Crystal & System & Theory & Remark & Binding energy (positive if bound) relative to interstitial H 2.9 Å into the 4H-SiC (Fermi level at the VBM of 4H-SiC) [eV] & Binding energy (positive if bound) relative to interstitial H 2.9 Å into the 4H-SiC (Fermi level at mid-gap of 4H-SiC) [eV] & Binding energy (positive if bound) relative to interstitial H 2.9 Å into the 4H-SiC (Fermi level at the CBM of 4H-SiC) [eV] \\
\hline
H added to a threefold-coordinated Si atom (bonded to three C) near the 4H-SiC(1-100)–SiO2 interface & depth 0.3 Å in 4H-SiC, interface 1 & HSE06 & one site in one model; a lower structure may be missing; this method missed its lab check & 0.43 & 3.56 & 2.48 \\